compound & functional & valence band offset (film relative to the substrate) [eV] & conduction band offset (film relative to the substrate) [eV] \\
\hline
I4/mcm CsN3(112) on P-3m1 SnS2(0001) & r2SCAN+rVV10 with HSE06 band edges & 1.31 & 4.43 \\
P6$_{3}$mc CdS(10-10)/P-3m1 CaMg$_{2}$N$_{2}$(0001) heterointerface, coincidence cell 2 & r2SCAN+rVV10 with HSE06 band edges & -0.921 & -2.04 \\
Pna2$_{1}$ LiB$_{3}$O$_{5}$(210)/P6$_{3}$mc GaN(11-20) heterointerface & r2SCAN+rVV10 with HSE06 band edges & -2.42 & 2.80 \\
P6$_{3}$/mmc InGaO$_{3}$(0001)/P-3m1 Pd$_{3}$P$_{2}$S$_{8}$(0001) heterointerface & r2SCAN+rVV10 with HSE06 band edges & -0.0415 & 0.732 \\
Pm-3m K$_{3}$AuO(110)/Fd-3m La$_{2}$Sn$_{2}$O$_{7}$(100) heterointerface & r2SCAN+rVV10 with HSE06 band edges & 1.77 & -1.26 \\
Pnma Ca$_{2}$Sn(100)/C2/c ZnSiO$_{3}$(100) heterointerface & r2SCAN+rVV10 with HSE06 band edges & 4.93 & -0.239 \\
Fm-3m AgBr(100)/Pnma SrSnO$_{3}$(010) heterointerface & r2SCAN+rVV10 with HSE06 band edges & 1.55 & -0.0834 \\
P2$_{1}$/c BaO$_{2}$H$_{2}$(001)/Fd-3m Si(111) heterointerface & r2SCAN+rVV10 with HSE06 band edges & -2.54 & 2.82 \\